First-principles data

compound, space group, system, theory, result
LiAg7, #225, under +1.5% shear between [001] and [110], PBE+rVV10L, energy difference ΔE with respect to the unstrained lattice 0.562 meV atom⁻¹; shear stress 0.741 GPa
BaCaRuO4, #107, -1% (001) biaxial strain, CHGNet 0.3.0 (machine-learned potential), "energy difference ΔE with respect to the unstrained lattice 1.305 meV atom⁻¹; average in-plane normal stress (+ tensile, − compressive) -1.386 GPa"
CdSbS2Br, #12, +1.5% strain applied along the [100] axis, GGA-PBEsol, energy difference ΔE with respect to the unstrained lattice 0.638 meV atom⁻¹; stress along the uniaxial loading direction (positive for tension) 0.582 GPa
SnGa4Se7, #7, +0.5% strain applied along the [001] axis, r²SCAN, energy difference ΔE with respect to the unstrained lattice 0.073 meV atom⁻¹; stress along the uniaxial loading direction (positive for tension) 0.259 GPa
SiGe, #51, -1% (001) biaxial strain, Tersoff (force field), "energy difference ΔE with respect to the unstrained lattice 2.033 meV atom⁻¹; average in-plane normal stress (+ tensile, − compressive) -1.543 GPa"
Mg3HgO4, #65, -2.25% (100) biaxial strain, GGA-PBE, "energy difference ΔE with respect to the unstrained lattice 9.223 meV atom⁻¹; average in-plane normal stress (+ tensile, − compressive) -5.814 GPa"
LaYAl2O6, #121, "ε = +2.4% along [110], all other strain components zero", SevenNet-0 (machine-learned potential), energy difference ΔE with respect to the unstrained lattice 5.179 meV atom⁻¹; stress along the uniaxial loading direction (positive for tension) 6.229 GPa
Ti2GeSi3, #21, "ε = +1.5% along [001], all other strain components zero", r²SCAN, energy difference ΔE with respect to the unstrained lattice 3.715 meV atom⁻¹; stress along the uniaxial loading direction (positive for tension) 5.640 GPa
hexagonal Pd2Ge, -, +1.5% (0001) biaxial strain, PET-OMAD-S (machine-learned potential), "energy difference ΔE with respect to the unstrained lattice 1.116 meV atom⁻¹; average in-plane normal stress (+ tensile, − compressive) 0.623 GPa"
ZrTiO4, #119, +0.8% (001) biaxial strain, GGA-PBEsol, "energy difference ΔE with respect to the unstrained lattice 1.383 meV atom⁻¹; average in-plane normal stress (+ tensile, − compressive) 2.123 GPa"
ScInN2, #166, "(10-10) biaxial strain, ε_∥ = +2%, ε_⊥ = 0", GGA-PBEsol, "energy difference ΔE with respect to the unstrained lattice 13.37 meV atom⁻¹; average in-plane normal stress (+ tensile, − compressive) 8.526 GPa"
CuAu-ordered Ga2AsP, P-4m2, +1% biaxial strain in the (001) plane, GGA-PBE, "energy difference ΔE with respect to the unstrained lattice 1.464 meV atom⁻¹; average in-plane normal stress (+ tensile, − compressive) 1.152 GPa"
Hf3TiN4, #221, +1% strain applied along the [111] axis, SevenNet-l3i5 (machine-learned potential), energy difference ΔE with respect to the unstrained lattice 0.920 meV atom⁻¹; stress along the uniaxial loading direction (positive for tension) 2.634 GPa
Cd2Sb2O7, #227, +2% strain applied along the [001] axis, GGA-PBEsol, energy difference ΔE with respect to the unstrained lattice 3.099 meV atom⁻¹; stress along the uniaxial loading direction (positive for tension) 4.175 GPa
SnPtS2Se2, #6, -1.2% strain applied along the [010] axis, MACE-MPA-0+D3(BJ) (machine-learned potential), energy difference ΔE with respect to the unstrained lattice 1.036 meV atom⁻¹; stress along the uniaxial loading direction (positive for tension) -1.271 GPa
SnGeSb2Te5, #8, +2% strain applied along the [001] axis, GGA-PBE, energy difference ΔE with respect to the unstrained lattice 1.100 meV atom⁻¹; stress along the uniaxial loading direction (positive for tension) 0.594 GPa
Sn2GeSiO8, #35, -3.6% (010) biaxial strain, SevenNet-0 (machine-learned potential), "energy difference ΔE with respect to the unstrained lattice 50.85 meV atom⁻¹; average in-plane normal stress (+ tensile, − compressive) -22.97 GPa"
B3 BeSe, -, -2.4% strain applied along the [111] axis, PBE+D3(BJ), energy difference ΔE with respect to the unstrained lattice 5.154 meV atom⁻¹; stress along the uniaxial loading direction (positive for tension) -4.089 GPa
Sn2Si3Ge5, #44, -1.5% strain applied along the [010] axis, SevenNet-0 (machine-learned potential), energy difference ΔE with respect to the unstrained lattice 0.859 meV atom⁻¹; stress along the uniaxial loading direction (positive for tension) -0.748 GPa
TaNbRu6, #123, -1.5% strain applied along the [100] axis, PET-OMat-S (machine-learned potential), energy difference ΔE with respect to the unstrained lattice 2.123 meV atom⁻¹; stress along the uniaxial loading direction (positive for tension) -3.038 GPa
YbAu2In, Fm-3m, +1.5% biaxial strain in the (111) plane, GGA-PBEsol, "energy difference ΔE with respect to the unstrained lattice 4.016 meV atom⁻¹; average in-plane normal stress (+ tensile, − compressive) 2.171 GPa"
ScGa2AlO6, Cm, +0.75% biaxial strain in the (100) plane, GGA-PBE, "energy difference ΔE with respect to the unstrained lattice 0.532 meV atom⁻¹; average in-plane normal stress (+ tensile, − compressive) 1.246 GPa"
Mg3Sb2, P-3m1, "-2.25% biaxial strain in the (0001) plane, other dimensions held", MACE-MPA-0+D3(BJ) (machine-learned potential), "energy difference ΔE with respect to the unstrained lattice 9.038 meV atom⁻¹; average in-plane normal stress (+ tensile, − compressive) -2.642 GPa"
Na2Zn2SiSe, #99, "(001) biaxial strain, ε_∥ = +3%, ε_⊥ = 0", PET-OMAD-S (machine-learned potential), "energy difference ΔE with respect to the unstrained lattice 10.05 meV atom⁻¹; average in-plane normal stress (+ tensile, − compressive) 2.498 GPa"